DFT results

| compound | case | functional | remark | electrostatic potential offset of layer 5 relative to layer 4 (averaged over each layer's atoms, layers labelled from the bottom) [mV] | charge transfer (CT) in electrons from lower layer 4 to upper layer 5 [×10¹² cm⁻²] |
|---|---|---|---|---|---|
| a 5-layer stack of MoS2 in AbA BaB AcA BaB AbA stacking | sites lettered from the bottom, anions in capitals | r2SCAN+rVV10 | not checked against measurements | -7.7 | 0.10 |
| 5-layer stack of BN in Ab Ba Ac Cb Bc stacking | site order: bottom to top, uppercase = anion | r2SCAN+rVV10 | not checked against measurements | -22.5 | 0.17 |
| 5-layer stack of WSe2 in AbA BcB AbA BaB CbC stacking | site order: bottom to top, uppercase = anion | r2SCAN+rVV10 | not checked against measurements | 39.6 | -1.34 |